| Crystal | Symmetry | Case | Theory | Remark | Result |
|---|---|---|---|---|---|
| Na2O | Pnma | +1% uniaxial strain along [100] | LDA | doubtful: it includes the strain energy of another functional's geometry | strain energy 2.614 meV/atom |
| monoclinic SnNbS4 | P2/m | uniaxial strain ε = -2.25% along [010] | PBE+D3(BJ) | doubtful | strain energy 3.603 meV/atom |
| wurtzite ZnS | P63mc | +1% axial strain along [0001] at fixed cross-section | MS2 | - | strain energy 0.646 meV/atom; uniaxial stress (+ tensile, − compressive) 1.455 GPa |
| Mo4S5Se3 | P3m1 | -2.4% biaxial strain in the (0001) plane | PET-OMat-S+D3(BJ) (machine-learned potential) | - | strain energy 16.59 meV/atom; average in-plane normal stress (+ tensile, − compressive) -6.254 GPa |
| InGaAsSb | Pmm2 | +0.75% biaxial strain in the (010) plane | PBEsol+D3(BJ) | - | strain energy 0.893 meV/atom; average in-plane normal stress (+ tensile, − compressive) 0.840 GPa |
| rhombohedral MoTi4C5 | R-3m | uniaxial strain ε = +1% along [0001] | PET-MAD-S 1.6 (machine-learned potential) | - | strain energy 1.115 meV/atom; uniaxial stress (+ tensile, − compressive) 3.594 GPa |
| 2H-SiC | P63mc | -0.5% uniaxial strain along [11-20] | PBEsol | - | strain energy 0.395 meV/atom; uniaxial stress (+ tensile, − compressive) -2.408 GPa |
| cubic Cu4ScY3 | Im-3m | +1.5% biaxial strain parallel to (001) | PET-MAD-S 1.6 (machine-learned potential) | - | strain energy 3.773 meV/atom; average in-plane normal stress (+ tensile, − compressive) 1.978 GPa |
| monoclinic ordered Ge0.5Si2.5N4 | Pm | +1% biaxial strain parallel to (001) | r2SCAN | - | strain energy 3.315 meV/atom; average in-plane normal stress (+ tensile, − compressive) 4.816 GPa |
| monoclinic HgCd5S6 | Cm | +0.5% biaxial strain parallel to (001) | PBEsol | - | strain energy 0.286 meV/atom; average in-plane normal stress (+ tensile, − compressive) 0.499 GPa |
| rhombohedral FePO3 | R3m | -1.5% biaxial strain parallel to (0001) | PBEsol | doubtful | strain energy 4.902 meV/atom |
| orthorhombic V2Ti2ZrN5 | Immm | +0.5% biaxial strain parallel to (001) | SevenNet-l3i5 (machine-learned potential) | - | strain energy 0.674 meV/atom; average in-plane normal stress (+ tensile, − compressive) 2.167 GPa |